DFT results

[PBEsol] NaK2P in Fm-3m (remark: without LO-TO splitting): highest phonon wavenumber at q = 0 (without LO–TO splitting) = 161 cm-1
[WC] Y2SSe2 in Immm, +1.5% biaxial strain in the (100) plane: elastic strain energy = 4.043 meV per atom, average in-plane stress (tensile positive) = 1.739 GPa
[r2SCAN] Ra2AuInO4 in P4/mmm, tetragonal: lowest zone-center optical phonon frequency (negative if imaginary) = 59.35 cm-1
[SevenNet-l3i5 (machine-learned potential)] ordered Mg0.125Zn0.875S in P3m1, trigonal: ΔE_f = -0.88 eV atom⁻¹
[r²SCAN+rVV10] BaAl2Po4 in I422, tetragonal: directionally averaged hole effective mass (harmonic mean) = 0.246 m₀
[r2SCAN] Ba2CN2BrI in Cm, at 3 GPa: first-shell Br bond distance (max.) = 3.318 angstrom, (V − V_0)/V_0 = -10.22 %
[WC] KClF6 in R-3 (remark: doubtful: it includes the strain energy of another functional's geometry): ΔE_f = -1.24 eV atom⁻¹
[PBEsol] GaAlS2Se in Cm, monoclinic, (100) in-plane biaxial strain of +1% (remark: without LO-TO splitting): highest phonon wavenumber at q = 0 (without LO–TO splitting) = 484 cm-1
[SCAN] Ag2Al2S3Se in C2 (remark: doubtful: it includes the strain energy of another functional's geometry): ΔE_f = -0.88 eV atom⁻¹
[HSE03] SrAuIn2Ge in I4mm: density of states within about 0.2 eV of the Fermi energy = 0.230 states/eV per atom
[rVV10] ZnN6 in P21/c, monoclinic: cell volume per atom = 13.9 Å³/atom
[PBEsol] PbCrF6 in R-3, rhombohedral: compression modulus = 10 GPa
[HSE06] Ti3ReNi2 in P4/mmm, tetragonal, ε_[100] = -1.5%, uniaxial: lowest zone-center optical phonon frequency (negative if imaginary) = 100.1 cm-1
[PET-OMat-S (machine-learned potential)] AuSn2 in R-3m, rhombohedral (remark: doubtful: this method may have relaxed the cell to another structure than the given one): lowest zone-center optical phonon frequency (negative if imaginary) = 90.52 cm-1
[AM05] Al3NAs2 in I-4m2, -0.75% uniaxial strain along [110]: cell volume per atom = 17.7 Å³/atom
[r2SCAN] Sr2Pb in Fm-3m, cubic: compression modulus = 25 GPa